Calculated properties

compound & symmetry & theory & magnetization M [μB/atom] \\
\hline
Cu$_{2}$MgSiTeSe$_{3}$ & Cm & DFT-r2SCAN & 0.00 \\
TiZnGa$_{2}$ & P4/mmm & DFT-r2SCAN & 0.00 \\